Computed values

TlPb2S2F (space group I4/mmm) was studied in rev-vdW-DF2, where its calculated smallest valence-to-conduction band separation at the same k-point equals 1.12 eV. monoclinic MgSe2C2N2 (space group #12) was studied in hybrid DFT (HSE06), where its calculated smallest valence-to-conduction band separation at the same k-point equals 4.90 eV. Within hybrid DFT (HSE06), half-Heusler IrHfSb is found to have a calculated smallest valence-to-conduction band separation at the same k-point of 1.66 eV. triclinic Mo3ZnS4 (space group #1) was studied in hybrid DFT (HSE06), where its calculated smallest valence-to-conduction band separation at the same k-point equals 1.88 eV.